First-principles data

Q: What does r2SCAN give for the (010) face of InGa3Ge2S2 (Pc, monoclinic)?
A: The ionization energy is 5.17 eV.

Task: estimate the r2SCAN result for the (110) face of chalcopyrite CuInTe2.
Answer: ionization energy 4.83 eV

Q: What does r2SCAN give for the (10-12) face of InBO3 (P-31c, trigonal)?
A: The ionization energy is 7.21 eV.

Task: estimate the r2SCAN result for the (20-1) face of LiSi2BO6 (C2, monoclinic).
Answer: ionization energy 6.67 eV

Task: estimate the r2SCAN result for the (110) surface of ZnAs2O4 (P42/mbc).
Answer: ionization energy 6.34 eV

Q: What does r2SCAN+rVV10 give for the (010) face of BaHf2SnS6 (Pmc21, orthorhombic)?
A: The ionization energy is 5.73 eV.

Task: estimate the r2SCAN+U+rVV10 result for the (100) face of CuSiO3 (P4/m, tetragonal).
Answer: ionization energy 6.80 eV

Task: estimate the r2SCAN result for the (010) face of BaSi4O9 (Pbcm, orthorhombic).
Answer: ionization energy 5.24 eV

Task: estimate the r2SCAN+rVV10 result for the (1-10) face of La2AcWO6Cl3 (P21/m, monoclinic).
Answer: ionization energy 7.02 eV

Task: estimate the r2SCAN result for the (110) surface of Ti2SnO6 (P42/mnm).
Answer: ionization energy 7.86 eV

Q: What does r2SCAN give for the (31-1) face of Ac2MgGeO6 (C2/m, monoclinic)?
A: The ionization energy is 6.14 eV.

Task: estimate the r2SCAN+rVV10 result for the (0001) surface of beta-As2Te3 (R-3m).
Answer: ionization energy 4.98 eV

Q: What does r2SCAN give for the (100) face of Na7O2(PO4) (Pna21, orthorhombic)?
A: The ionization energy is 3.00 eV.

Q: What does r2SCAN give for the (120) face of ordered In0.5Al0.5P (Pna21, orthorhombic)?
A: The ionization energy is 5.67 eV.

Q: What does r2SCAN give for the (011) face of HfH2S (Pmmn, orthorhombic)?
A: The ionization energy is 6.18 eV.

Q: What does r2SCAN give for the (11-20) face of Be4BPS4 (R3m, rhombohedral)?
A: The ionization energy is 5.38 eV.

Q: What does r2SCAN give for the (10-10) surface of Tl3VO4 (P63)?
A: The ionization energy is 5.52 eV.

Task: estimate the r2SCAN result for the (100) face of SiB2S (I-42d, tetragonal).
Answer: ionization energy 5.10 eV

Q: What does r2SCAN give for the (011) face of BaGa2Se4 (Cccm, orthorhombic)?
A: The ionization energy is 6.12 eV.

Task: estimate the r2SCAN result for the (11-20) face of AlSi3C3N (P3m1, trigonal).
Answer: ionization energy 5.16 eV

Task: estimate the r2SCAN result for the (001) face of NaAlC (P4/nmm, tetragonal).
Answer: ionization energy 1.60 eV

Task: estimate the r2SCAN+D4 result for the (001) surface of LiSbS2 (C2/m).
Answer: ionization energy 5.65 eV

Q: What does r2SCAN+U+rVV10 give for the (10-1) surface of NaCuO2 (C2/m)?
A: The ionization energy is 5.83 eV.

Task: estimate the PBEsol result for the (100) face of LaNb3O9 (Pmma, orthorhombic).
Answer: ionization energy 7.19 eV

Task: estimate the r2SCAN+rVV10 result for the (100) face of NbCu3Po4 (P-43m, cubic).
Answer: ionization energy 4.26 eV

Q: What does r2SCAN+rVV10 give for the (001) surface of LiGaSe2 (P2/m)?
A: The ionization energy is 6.17 eV.

Q: What does r2SCAN give for the (2-1-12) surface of Zn6Ga2O9 (P-31m)?
A: The ionization energy is 5.65 eV.

Q: What does r2SCAN+D4 give for the (0001) face of SiSbH (P-3m1, trigonal)?
A: The ionization energy is 5.57 eV.

Q: What does r2SCAN+rVV10 give for the (0001) surface of Li3Sr8Cu2Si4I2Cl3 (R-3m)?
A: The ionization energy is 1.89 eV.

Q: What does r2SCAN+rVV10 give for the (110) face of chalcopyrite AgGaTe2?
A: The ionization energy is 5.39 eV.

Task: estimate the r2SCAN result for the (10-14) surface of α-NaFeO2-type SrHfN2 (R-3m).
Answer: ionization energy 2.93 eV

Q: What does r2SCAN+rVV10 give for the (01-12) face of Cs4Mg3GeI12 (R-3m, rhombohedral)?
A: The ionization energy is 5.64 eV.